Computed values

crystal & symmetry & case & functional & remark & result \\
\hline
reaction Ti(NH3)CpCl3* → Ti(NH2)CpCl3* + H* on N/Ti-terminated TiN(100) & - & - & rev-vdW-DF2 & this method missed its lab check & barrier height from the adsorbed reactant to the transition state 0.52 eV \\
gas-phase dissociative electron attachment e⁻ + SiBr(NMe2)2 → Si(NMe2)2 + Br⁻ & - & - & r2SCAN-D4//ωB97X-D3(BJ) & not checked against measurements & thermodynamic threshold energy at 0 K -0.80 eV \\
reaction Mo(C6H6)2(g) + 3 NH3(g) → Mo(s) + 9/2 C2H4(g) + 3 HCN(g) & - & - & r2SCAN+rVV10//rev-vdW-DF2 & this method missed its lab check, putting depositions too far uphill & E$_{elec}$(products) − E$_{elec}$(reactants) 6.51 eV; thermodynamic driving force as ΔG of reaction at 200 °C, each gas at 1 bar 2.88 eV; thermodynamic driving force as ΔG of reaction at 300 °C, each gas at 1 bar 2.21 eV; thermodynamic driving force as ΔG of reaction at 400 °C, each gas at 1 bar 1.55 eV \\
rutile cell of 12 TiO$_{2}$ formula units with 2 Ti replaced with Y and 1 O atom removed & - & lowest arrangement found, stress-free, space group Pm, the ideal rutile cell's axes a ≤ b & DFT-PBEsol & the same calculation in PBEsol on the r2SCAN+rVV10 structure missed its lab check; the rutile cell can't hold a distortion that may lower it; its symmetry isn't settled & optical dielectric constant ε$_{opt}$ (E ∥ a) 5.73; electronic dielectric constant ε$_{∞}$ along b 5.73; cc component of the high-frequency dielectric tensor ε$_{∞}$ 6.38 \\
amorphous SiO$_{2}$ surface bearing 4.1 OH groups per nm² & - & reaction O-H* + Ru(tmm)(CO)3 → O-Ru(CO)3(tmm·H)* (Ru(tmm)(CO)3 = tricarbonyl(trimethylenemethane)ruthenium) at a full inhibitor layer of butyltrihydroxysilane (bound by Si(nBu)(OH)3 + H* → SiC4H11O2* + H2O; 2.8 per nm²), less one molecule per cell,, 1.45 nm² cell, gas at 10 Pa & transition-state theory on HSE06-D3(BJ)//r2SCAN+rVV10 & not checked against measurements; one patch of a glass that a learned potential made; the slab has a lower form; with estimated vibrations & Arrhenius parameter E$_{a}$ for the rate constant from the adsorbed state at 250 °C 0.90 eV; lg(k/s⁻¹) for the reaction starting from the adsorbed state, 250 °C 3.3; common logarithm of the rate coefficient for the reverse process (per second) at 250 °C 5.8; log₁₀ of the forward reaction rate per surface site (s⁻¹) at 250 °C, back reaction ignored -4.8 \\
p(2×2)-O/Ir(111) (0.25 ML, fcc hollow) & - & F atom (bonded to B; one of 2 alike) of intact adsorbed BF3, coverage 0.98 per nm² & PBEsol ΔSCF on r2SCAN+rVV10 geometries & its lab check passed, but had no case like this; a bond of the surface opens & binding energy of the F 1s photoemission line (zero at the Fermi level, calibrated using one measured line) 684.68 eV \\
SiC & P63mc & N on Si's site at the double Shockley stacking fault (6,2) on (0001), 4H polytype, Zhdanov numbers counted towards the Si face, charge +1, relative to its cubic site in the bulk on the polar fault's lower-energy side & r2SCAN (VASP) & not checked against measurements; uncertain by about 0.01 eV from the potential step across the fault & relative energy of the site in a cubic-stacked layer 0.9 Å from the fault centre towards the anion-terminated face 0.109 eV; E$_{site}$ at d = 1.6 Å from the fault center (cation-face side, cubic layer) 0.175 eV; relative energy of the site in a cubic-stacked layer 3.5 Å from the fault centre towards the anion-terminated face 0.051 eV; E$_{site}$ at d = 4.1 Å from the fault center (cation-face side, cubic layer) 0.253 eV; site energy at 13.5 Å from the fault center toward the anion face (hexagonal stacking) 0.065 eV \\
hydroxylated m-HfO$_{2}$($\bar{1}$11) with 2.3 terminal and 2.3 bridging OH groups per nm² & - & band of the rock of CH3 bonded to Si (mixed with the antisymmetric Si-C stretch of CH3 bonded to Si; the 3rd highest in wavenumber of 3 such; 3 modes per cell) at the reacting site after the step O-H* + SiMe3(NMe2) → O-SiMe3* + HNMe2, 1.3 nm² cell & r2SCAN+rVV10 & such values missed their lab check in r2SCAN+rVV10; the product may have lower forms & ω$_{harm}$ (intensity-weighted mean) 682 cm-1; harmonic frequency with H replaced by D 558 cm-1 \\
a Si dangling bond (backed by two Si and one O) near the interface of HfO2/SiO2 on Si(001) & - & 0.5 Å into the Si from interface 4, the lower (001) face of Si against SiO2, total charge +1, reaction: Si-H + H in a bond of the channel → bare Si + H2 & HSE06 + transition-state theory with a kT/h prefactor & one path at one site in one model; this method missed its lab check & log10(k$_{f}$/s⁻¹) with zero-point energy correction at 125 °C -1.6; log10(k$_{f}$/s⁻¹) with zero-point energy correction at 400 °C 4.5; zero-point-corrected log10 of the reverse reaction rate in s⁻¹ at 125 °C 2.6; zero-point-corrected log10 of the reverse reaction rate in s⁻¹ at 400 °C 7.1 \\
pristine NiSi(010) in the Pnma setting with b as the smallest lattice parameter & - & Co atom (bonded to 4 C, and to 2 Si and 2 Ni of the surface) of intact adsorbed CoCp(CO)2, coverage 0.89 per nm² & RPBE ΔSCF on r2SCAN+rVV10 geometries & its lab check passed, but had no case like this; the thin slab distorts; the surface is metastable, as it has a lower form; partly dissociated, with a bond stretched by over 18%; its calibration, in a metal, may not carry over; a bond of the surface opens; less sure for a transition metal in a compound & binding energy of the Co 2p3/2 photoemission line (zero at the Fermi level, calibrated using one measured line) 778.83 eV \\
reaction IrH(PF3)4(g) + SiH2Cl2(g) → IrSi(s) + 4 PF3(g) + 1/2 H2(g) + 2 HCl(g) & - & - & CCSD(T) with measured sublimation enthalpies and rev-vdW-DF2's formation energy of the solid & - & heat of reaction at 298 K (ΔH) 2.54 eV \\
the gas-phase reaction GaMe2(NMe2) → GaMe2 + NMe2 & - & - & a collision-limit estimate on r2SCAN-D4//PBE0-D3(BJ) & not checked against measurements & log10 k$_{∞}$ (s⁻¹), upper bound, 200 °C -14.5; log10 k$_{∞}$ (s⁻¹), upper bound, 300 °C -8.6; log10 k$_{∞}$ (s⁻¹), upper bound, 400 °C -4.4 \\